{"formula": "Si dangling bond backed by two O and one Si near the SiO₂/Si(001) interface (model 2)", "case": "0.9 Å into the amorphous SiO2 from interface 1, total charge 0, reaction: Si• + HCl → Si-Cl + H", "xc": "DFT (r2SCAN)", "remark": "one path at one site in one model; a route with other bond changes is lower; not checked against measurements", "forward activation energy [eV]": 0.63, "reverse activation energy [eV]": 0.40}